First-principles data

compound; system; method; remark; result
In-Ga-Zn oxide (amorphous, 10:1:1 metal atomic ratio); "In atom (bonded to 6 O; 2.76 Å from the defect) at interstitial H (charge -1; as a hydroxyl; nearest metals In at 2.7 Å, In at 2.8 Å, Zn at 2.9 Å, In at 3.2 Å and In at 3.3 Å)"; LAK on r2SCAN geometries; "such values missed their lab check, which had only other elements; a learned potential made the glass; it may ionize in a larger cell; metals trap two of the electrons, and in HSE06 such forms are almost never as stable as charge +1"; quadrupole coupling C_Q of ¹¹⁵In 252 MHz
non-crystalline In-Zn oxide of metal composition In:Zn = 5:1; "In atom (neighbours O at 2.14, 2.15, 2.20, 2.33 and 2.41 Å; H at 1.77 Å; nearest metal Zn at 3.06 Å; 1.77 Å from the defect) at interstitial H (charge -1; as H on metal; nearest metals In at 1.8 Å, In at 1.9 Å, In at 3.0 Å, In at 3.5 Å and Zn at 3.6 Å)"; r2SCAN; "such values missed their lab check, which had only other elements; a learned potential made the glass; usually not the lowest form at this charge; the sign means little, as η is near 1"; "quadrupole coupling C_Q of ¹¹⁵In -209 MHz; field-gradient asymmetry η 0.99"
amorphous In-Ga-Zn oxide (In:Ga:Zn = 3:2:1); "In atom (bonded to 6 O; 2.81 Å from the defect) at interstitial H (charge -1; as a hydroxyl; nearest metals Ga at 2.6 Å, In at 2.7 Å, In at 2.8 Å, In at 3.0 Å and In at 3.4 Å)"; HSE06 on r2SCAN geometries; "such values missed their lab check, which had only other elements; a learned potential made the glass; it may ionize in a larger cell; metals trap two of the electrons, and in HSE06 such forms are almost never as stable as charge +1"; quadrupole coupling C_Q of ¹¹⁵In 261 MHz
In-Ga-Zn oxide (amorphous, 3:1:1 metal atomic ratio); "In atom (bonded to 5 O; to 4 O without the defect; 2.99 Å from the defect) at interstitial H (charge -1; as a hydroxyl; nearest metals Ga at 2.4 Å, Ga at 2.4 Å, In at 3.0 Å, In at 3.0 Å and Zn at 3.3 Å)"; LAK on r2SCAN geometries; "such values missed their lab check, which had only other elements; a learned potential made the glass; metals trap two of the electrons, and in HSE06 such forms are almost never as stable as charge +1; includes a lasting rearrangement of the glass"; quadrupole coupling C_Q of ¹¹⁵In -252 MHz
non-crystalline In-Zn oxide of metal composition In:Zn = 2:1; "In atom (with a share of the trapped electrons; neighbours O at 2.09, 2.16, 2.25 and 2.28 Å; nearest metal In at 2.84 Å; 1.96 Å from the defect) at an O vacancy (charge 0; the missing O was bonded to 4 In; nearest metals In at 1.4 Å, In at 2.0 Å, In at 2.4 Å, In at 2.8 Å and Zn at 3.7 Å)"; LAK on r2SCAN geometries; "such values missed their lab check, which had only other elements; a learned potential made the glass"; "quadrupole coupling C_Q of ¹¹⁵In -283 MHz; field-gradient asymmetry η 0.15"
non-crystalline In-Ga oxide of metal composition In:Ga = 1:1; In atom (bonded to 5 O at 2.03 to 2.29 Å), no defects, quench #5; HSE06 on r2SCAN geometries; "such values missed their lab check, which had only other elements; a learned potential made the glass"; quadrupole coupling C_Q of ¹¹⁵In 218 MHz
non-crystalline In-Zn oxide of metal composition In:Zn = 1:1; "In atom (bonded to 5 O; 3.23 Å from the defect) at interstitial H (charge -1; as a hydroxyl; nearest metals Zn at 2.5 Å, Zn at 2.6 Å, Zn at 2.7 Å, In at 2.9 Å and Zn at 3.2 Å)"; HSE06 on r2SCAN geometries; "such values missed their lab check, which had only other elements; a learned potential made the glass; it may ionize in a larger cell; metals trap two of the electrons, and in HSE06 such forms are almost never as stable as charge +1"; quadrupole coupling C_Q of ¹¹⁵In 234 MHz
amorphous In2O3 (a-In2O3); "In atom (bonded to 6 O; 2.83 Å from the defect) at interstitial H (charge -1; as a hydroxyl; nearest metals In at 2.6 Å, In at 2.7 Å, In at 2.8 Å, In at 2.8 Å and In at 2.9 Å)"; HSE06 on r2SCAN geometries; "such values missed their lab check, which had only other elements; a learned potential made the glass; metals trap two of the electrons, and in HSE06 such forms are almost never as stable as charge +1; includes a lasting rearrangement of the glass"; quadrupole coupling C_Q of ¹¹⁵In -297 MHz
non-crystalline In-Ga oxide of metal composition In:Ga = 1:2; "In atom (bonded to 6 O; 3.80 Å from the defect) at an O vacancy holding one H (charge +1; as H on metal; the missing O was bonded to 3 Ga; nearest metals Ga at 1.6 Å, Ga at 2.8 Å, Ga at 2.9 Å, In at 3.1 Å and Ga at 3.5 Å)"; LAK on r2SCAN geometries; "such values missed their lab check, which had only other elements; a learned potential made the glass; the sign means little, as η is near 1"; quadrupole coupling C_Q of ¹¹⁵In -147 MHz
In-Ga-Zn oxide (amorphous, 2:1:2 metal atomic ratio); In atom (bonded to 6 O at 2.10 to 2.24 Å), no defects, quench #5; r2SCAN; "such values missed their lab check, which had only other elements; a learned potential made the glass"; "quadrupole coupling C_Q of ¹¹⁵In 135 MHz; field-gradient asymmetry η 0.70"
non-crystalline In-Ga oxide of metal composition In:Ga = 1:5; "In atom (bonded to 6 O; 3.29 Å from the defect) at interstitial H (charge +1; as a hydroxyl; nearest metals Ga at 2.3 Å, Ga at 2.5 Å, Ga at 2.6 Å, Ga at 2.7 Å and Ga at 2.9 Å)"; HSE06 on r2SCAN geometries; "such values missed their lab check, which had only other elements; a learned potential made the glass"; quadrupole coupling C_Q of ¹¹⁵In 225 MHz
In-Ga-Zn oxide (amorphous, 2:3:1 metal atomic ratio); "In atom (bonded to 5 O; to 6 O without the defect; 2.81 Å from the defect) at interstitial H (charge -1; as H on metal; nearest metals In at 1.9 Å, In at 1.9 Å, In at 2.8 Å, Ga at 3.0 Å and Ga at 3.1 Å)"; r2SCAN; "such values missed their lab check, which had only other elements; a learned potential made the glass; usually not the lowest form at this charge; includes a lasting rearrangement of the glass"; "quadrupole coupling C_Q of ¹¹⁵In 221 MHz; field-gradient asymmetry η 0.29"
In-Ga-Zn oxide (amorphous, 2:1:1 metal atomic ratio); "In atom (bonded to 6 O; 3.64 Å from the defect) at an O vacancy holding one H (charge -1; as H on metal; the missing O was bonded to 1 Ga and 2 Zn; nearest metals Zn at 1.6 Å, Ga at 1.6 Å, Zn at 2.6 Å, Zn at 2.7 Å and Zn at 3.4 Å)"; r2SCAN; "such values missed their lab check, which had only other elements; a learned potential made the glass; it may ionize in a larger cell; metals trap two of the electrons, and in HSE06 such forms are almost never as stable as charge +1"; "quadrupole coupling C_Q of ¹¹⁵In -116 MHz; field-gradient asymmetry η 0.63"
non-crystalline In-Ga oxide of metal composition In:Ga = 2:1; In atom (bonded to 6 O at 2.06 to 2.36 Å), no defects, quench #3; r2SCAN; "such values missed their lab check, which had only other elements; a learned potential made the glass"; "quadrupole coupling C_Q of ¹¹⁵In 306 MHz; field-gradient asymmetry η 0.58"
amorphous In-Ga-Zn oxide (In:Ga:Zn = 2:1:3); In atom (bonded to 6 O at 2.10 to 2.53 Å), defect-free, quenched sample 7; r2SCAN; "such values missed their lab check, which had only other elements; a learned potential made the glass"; "quadrupole coupling C_Q of ¹¹⁵In 166 MHz; field-gradient asymmetry η 0.81"
amorphous InGaZnO4 (cooled at 3 K/ps); "In atom (neighbours O at 2.11, 2.14, 2.18 and 2.27 Å; H at 1.76 Å; nearest metal Zn at 2.91 Å; 1.76 Å from the defect) at an O vacancy holding two H (charge 0; as two H on metals; the missing O was bonded to 2 In and 2 Zn; nearest metals In at 2.0 Å, Zn at 2.0 Å, Zn at 2.2 Å, In at 2.7 Å and Ga at 3.3 Å)"; LAK on r2SCAN geometries; "such values missed their lab check, which had only other elements; a learned potential made the glass; the sign means little, as η is near 1"; "quadrupole coupling C_Q of ¹¹⁵In 382 MHz; field-gradient asymmetry η 0.94"